First-principles data

RuRhCoNi (Pm), 1 + 1 superlattice by GGA-PBEsol -> magnetic moment 0.58 μB per atom
ordered W₀.₅Mo₀.₅Se₂ (P6̄m2) by GFN1-xTB (tight binding) -> volume 19.3 Å³ per atom